Compound	Symmetry	Case	Functional	Result
m-HfO2	-	Al on the Hf site adjacent to Y on the Hf site	hybrid DFT (HSE06)	M_tot (q = -2) 0 μB
θ-Al2O3	C2/m, No. 12	Mg on the Al site adjacent to Mg on the Al site	hybrid DFT (HSE06)	M_tot (q = +1) 3 μB; M_tot (q = 0) 2 μB; M_tot (q = -1) 1 μB; M_tot (q = -2) 0 μB